{"compound": "Ge3Si2", "space_group": "Imm2", "system": "P substituting for Si (site 2 of 4), 1 in 20", "method": "DFT-LDA", "calculated widest gap near the Fermi level [eV]": 0.420, "calculated gap between filled and empty levels [eV]": 0.000, "experiment": "Si0.4Ge0.6 (alloy, amorphous): optical gap 1.41 eV (film, hydrogenated alloy)"}
{"compound": "cubic Cs2LiCoC6N6", "space_group": "Fm-3m", "system": "N_C^{0} defect, 32-atom cell, from the pure elements", "method": "MACE-MPA-0 (machine-learned potential)", "formation energy [eV]": -0.03}
{"compound": "tetragonal Hf3Mn2Ir", "space_group": "P4/mmm", "system": "(101) face, 12.0 Å film", "method": "hybrid DFT (HSE06)", "calculated band gap [eV]": 0.00}
{"compound": "trigonal Sr2AuIn6", "space_group": "P-3m1", "system": "Ag_In defect, 1 in 36", "method": "DFT (r2SCAN)", "density of states within about 0.4 eV of the Fermi level [states/eV per atom]": 0.481}
{"compound": "orthorhombic Ir6Fe3Ni5", "space_group": "Amm2", "method": "PET-OMat-S (machine-learned potential)", "transverse speed of sound in a polycrystal [km/s]": 2.817, "elastic Debye temperature [K]": 399.6}
{"compound": "Ti3Mo2Si3", "space_group": "Amm2", "system": "neutral Si vacancy (site 3 of 4), 32-atom cell", "method": "HISS", "density of states within about 0.4 eV of the Fermi level [states/eV per atom]": 0.479}
{"compound": "Li2SiF6", "space_group": "P321", "method": "GW (G0W0 from HSE06)", "calculated band gap [eV]": 13.84}
{"compound": "rhombohedral Zr4N3", "space_group": "R3m", "system": "V_N^{0} defect (site 1 of 3), 28-atom cell", "method": "DFT-LDA", "density of states within about 0.4 eV of the Fermi level [states/eV per atom]": 0.524}
{"compound": "AuIn2", "space_group": "Fm-3m", "system": "(311) surface, 7.9 Å film", "method": "DFT-LDA", "remark": "doubtful: it includes the strain energy of another functional's geometry", "surface energy [J/m²]": 0.99}
{"compound": "tetragonal RhNi2Al3", "space_group": "P4/mmm", "method": "MACE-MPA-0 (machine-learned potential)", "lowest optical phonon at the zone centre (negative if imaginary) [cm⁻¹]": 112.8}
{"compound": "trigonal Ge3Si", "space_group": "P3", "system": "V_Si^{0} defect (site 3 of 3), 72-atom cell, Ge-rich", "method": "r²SCAN+SOC", "remark": "doubtful: it includes the strain energy of another functional's geometry", "formation energy [eV]": 2.56}
{"compound": "Ruddlesden–Popper Sr3Ti2O7", "space_group": "I4/mmm", "system": "P substituting for O (site 1 of 3), 1 in 28", "method": "hybrid DFT (HSE06)", "substitution energy [eV]": 7.87}
{"compound": "tetragonal BaSr2CaO4", "space_group": "P4/mmm", "method": "DFT-LDA", "hole mass (harmonic mean over directions) [m_e]": 0.760, "shear modulus (Hill average) [GPa]": 58.31, "Young's modulus (Hill average) [GPa]": 146.7, "Poisson's ratio (Hill average)": 0.258, "longitudinal speed of sound in a polycrystal [km/s]": 5.896, "transverse speed of sound in a polycrystal [km/s]": 3.369}
{"compound": "FrCuO2", "space_group": "Cmcm", "system": "(100) surface, 13.7 Å film", "method": "hybrid DFT (HSE06)", "electron affinity [eV]": 1.98}
{"compound": "orthorhombic magnesium sesquicarbide", "space_group": "Pnnm", "system": "Au_Mg defect, 1 in 12", "method": "hybrid DFT (HSE06)", "calculated widest gap near the Fermi level [eV]": 1.313, "calculated gap between filled and empty levels [eV]": 0.294, "net spin moment of the cell [μB]": 1, "largest spin moment on one atom [μB]": 0.126}
{"compound": "monoclinic V2Mo5", "space_group": "C2/m", "system": "(001) face, 13.6 Å film", "method": "HISS", "remark": "doubtful: it includes the strain energy of another functional's geometry", "surface energy [J/m²]": 3.74}